extra Al atom in borophosphosilicate glass with 3 B and 2 P per 14 Si, EF − E_VBM = Eg/2 by r²SCAN+rVV10 on r²SCAN geometries (remark: not checked against measurements; the glass is a bond-switching model) → energetically favored charge state 1 e
Si (space group Fd-3m), Ti on Si's site at the 30° Shockley partial, Burgers vector 1/6⟨112⟩, line along ⟨110⟩, glide plane (111), core structure: glide set, with its core atoms paired along the line, one defect per 15.4 Å of line by HSE06 on r²SCAN geometries (remark: not checked against measurements) → thermodynamically stable defect charge state at the core, midgap Fermi level 0.00 e, equilibrium charge state q in the bulk for EF = E_VBM + Eg/2 0.00 e, ε(0/-1) − E_VBM in the bulk 0.96 eV
an extra Al atom in amorphous Al2SiO5, Fermi level at mid-gap by r2SCAN meta-GGA (remark: not checked against measurements; a learned potential made the glass) → energetically favored charge state 3 e
SiC (space group P63mc), V substituting for Si at the C-core basal-plane 30° Shockley partial, 4H polytype, Burgers vector 1/3⟨1-100⟩, line along ⟨11-20⟩, glide plane (0001), core structure: glide set, with its core atoms paired along the line, one defect per 12.3 Å of line by HSE06 on r²SCAN geometries (remark: not checked against measurements) → thermodynamically stable defect charge state at the core, midgap Fermi level 0.00 e, equilibrium charge state q in the bulk for EF = E_VBM + Eg/2 0.00 e, core-site defect level (+1/0) above bulk Ev 0.68 eV, core-site defect level (0/-2) above bulk Ev 2.28 eV, ε(+1/0) − E_VBM in the bulk 1.05 eV, ε(0/-1) − E_VBM in the bulk 1.96 eV
added Mo atom in a-HfAl2O5, EF − E_VBM = Eg/2 by r²SCAN+rVV10 on r²SCAN geometries (remark: not checked against measurements; a learned potential made the glass; a higher charge may be more stable) → energetically favored charge state 3 e
added Ru atom in a-MgSiO3, EF − E_VBM = Eg/2 by PBEsol on r²SCAN geometries (remark: not checked against measurements; a learned potential made the glass) → energetically favored charge state 2 e
interstitial metal impurity, Au, in hydrogenated amorphous Si with 10 at.% H, EF − E_VBM = Eg/2 by r2SCAN meta-GGA (remark: not checked against measurements; a learned potential made the glass; no lower charge was tried) → energetically favored charge state -1 e
an extra Ir atom in fluorosilicate glass (SiOF) with 7% F, Fermi level at mid-gap by DD-PBE0 on r²SCAN geometries (remark: not checked against measurements; the glass is a bond-switching model) → energetically favored charge state 1 e
Al atom inserted into amorphous SiOCN containing 11% H, EF − E_VBM = Eg/2 by PBEsol on r²SCAN geometries (remark: not checked against measurements; the glass is a bond-switching model) → energetically favored charge state 1 e
GaN (space group P63mc), silicon on the gallium sublattice at a threading edge dislocation with b = 1/3⟨11-20⟩, Burgers vector 1/3⟨11-20⟩, line along [0001], glide plane (1-100), core structure: 8 ring, one defect per 10.4 Å of line by HSE06 on r²SCAN geometries (remark: not checked against measurements) → thermodynamically stable defect charge state at the core, midgap Fermi level 1 e, equilibrium charge state q in the bulk for EF = E_VBM + Eg/2 1 e, core-site defect level (+1/0) above bulk Ev 2.26 eV, core-site defect level (0/-1) above bulk Ev 2.32 eV
Cu atom inserted into amorphous SiOCN containing 11% H, EF − E_VBM = Eg/2 by PBEsol on r²SCAN geometries (remark: not checked against measurements; the glass is a bond-switching model) → energetically favored charge state 1 e
GaAs (space group F-43m), Ni_i at the As-terminated core of the 30° Shockley partial, Burgers vector 1/6⟨112⟩, line along ⟨110⟩, glide plane (111), core structure: glide set, with its core atoms paired along the line, one defect per 16.0 Å of line by HSE06 on r²SCAN geometries (remark: not checked against measurements) → thermodynamically stable defect charge state at the core, midgap Fermi level -1 e, equilibrium charge state q in the bulk for EF = E_VBM + Eg/2 0.00 e, ε(+1/0) − E_VBM in the bulk 0.60 eV
an extra Ru atom in organosilicate glass (SiCOH) with two methyl groups to three Si, Fermi level at mid-gap by r2SCAN meta-GGA (remark: not checked against measurements; the glass is a bond-switching model) → energetically favored charge state 0.00 e
an extra Mo atom in organosilicate glass (SiCOH) with two methyl groups to three Si, Fermi level at mid-gap by PBEsol on r²SCAN geometries (remark: not checked against measurements; the glass is a bond-switching model; a higher charge may be more stable) → energetically favored charge state 1 e
one Zn atom incorporated in the a-SiC:H network with 42% H, EF − E_VBM = Eg/2 by r2SCAN meta-GGA (remark: not checked against measurements; the glass is a bond-switching model; no lower charge was tried) → energetically favored charge state 0.00 e
added Al atom in a-SnO2, EF − E_VBM = Eg/2 by r²SCAN+rVV10 on r²SCAN geometries (remark: not checked against measurements; a learned potential made the glass) → energetically favored charge state 3 e
added Na atom in a-Ta2O5, EF − E_VBM = Eg/2 by DD-PBE0 on r²SCAN geometries (remark: not checked against measurements; a learned potential made the glass) → energetically favored charge state 1 e
added Mo atom in a-In2O3, EF − E_VBM = Eg/2 by PBEsol on r²SCAN geometries (remark: not checked against measurements; a learned potential made the glass; the cell was lower at charge +5, which isn't counted) → energetically favored charge state 6 e
an extra Ni atom in hydrogenated amorphous silicon carbonitride (SiCN:H) with 39% H, Fermi level at mid-gap by HSE06 on r²SCAN geometries (remark: not checked against measurements; the glass is a bond-switching model) → energetically favored charge state 0.00 e
interstitial Mo in organosilicate glass (SiCOH) with a methyl-to-Si ratio of 1, EF − E_VBM = Eg/2 by PBEsol on r²SCAN geometries (remark: not checked against measurements; the glass is a bond-switching model; a higher charge may be more stable) → energetically favored charge state 1 e
interstitial metal impurity, Ga, in hydrogenated amorphous Si with 10 at.% H, EF − E_VBM = Eg/2 by r²SCAN+rVV10 on r²SCAN geometries (remark: not checked against measurements; a learned potential made the glass; the cell was lower at charge 0, which isn't counted) → energetically favored charge state 1 e
an extra Mo atom in amorphous SiBCN with 8% H, Fermi level at mid-gap by PBEsol on r²SCAN geometries (remark: not checked against measurements; the glass is a bond-switching model; no lower charge was tried; the guest binds to a flaw of the glass in some cells; this method may prefer other sites) → energetically favored charge state 0.00 e
added Li atom in a-Zn2SiO4, EF − E_VBM = Eg/2 by r2SCAN meta-GGA (remark: not checked against measurements; a learned potential made the glass) → energetically favored charge state 1 e
one excess Mg atom in hydrogenated a-SiN at 20 at.% H, EF − E_VBM = Eg/2 by DD-PBE0 on r²SCAN geometries (remark: not checked against measurements; the glass is a bond-switching model; no lower charge was tried; the guest binds to a flaw of the glass in some cells) → energetically favored charge state 0.00 e